DFT results

[PET-OMat-S (machine-learned potential)] Sc3InN4 in Pm-3m, -1% biaxial strain in the (001) plane: energy relative to the unstrained cell = 2.884 meV/atom, mean in-plane stress, positive in tension = -3.942 GPa